Simulation summary

1. SbVAs₂F₂ in P-6m2, keeping the SbNbAs₂F₂ lattice: rev-vdW-DF2 D(E) averaged from about 0.2 eV below to about 0.2 eV above EF 0.683 states/eV per atom